DFT results

compound & symmetry & method & result \\
\hline
Al3Au2IrZrHf2 & #38 & r2SCAN & average Bader volume of Hf 14.2 Å^3; average Bader volume of Zr 14.2 Å^3; average Bader volume of Ir 34.4 Å^3; average Bader volume of Au 30.4 Å^3; average Bader volume of Al 7.7 Å^3 \\
RhAuTe4 & #10 & r²SCAN+rVV10 & K0 41 GPa \\
ScMgCa2Se4 & #10 & r2SCAN & C11 116 GPa; C12 34.0 GPa; C13 39.7 GPa; C22 114 GPa; C23 40.6 GPa; C33 107 GPa \\
TaCa2TlO6 & #146 & r2SCAN & n-type DOS effective mass 1.4 m₀; conduction-band effective DOS at 300 K 4.2e+19 per cm³; spacing of the two lowest CBs 2.31 eV; mh 5.2 m₀; hole DOS effective mass 15 m₀; effective valence band density of states (300 K) 1.5e+21 per cm³ \\
NiRb2I5 & #107 & r²SCAN+U+rVV10 & plasma frequency 0.44 eV; rms electron group velocity at EF 2.17 ×10⁵ m/s; ρ·λ 625 ×10⁻¹⁶ Ω m²; lowest plasma frequency ωp 0.21 eV; maximum plasma frequency 0.52 eV; electrical resistivity times electron mean free path (ρ·λ) for transport along the best axis 466 ×10⁻¹⁶ Ω m² \\
Ni2DyB2 & #15 & r2SCAN & interband contribution to ε2 at 3 eV 11; interband contribution to ε2 at 5 eV 6.4 \\
D019 Ir3W & - & r2SCAN & mean atoms-in-molecules (AIM) charge on W 1.34 e; mean atoms-in-molecules (AIM) charge on Ir -0.45 e \\
Pt2PdCaSi2 & #164 & r2SCAN & Pd 4d orbital occupancy per atom 9.3; centre of gravity of the occupied Pd 4d states with respect to the Fermi energy -3.57 eV; Pt 5d orbital occupancy per atom 9.0; centre of gravity of the occupied Pt 5d states with respect to the Fermi energy -4.18 eV; Si 3p orbital occupancy per atom 3.0; centre of gravity of the occupied Si 3p states with respect to the Fermi energy -4.11 eV \\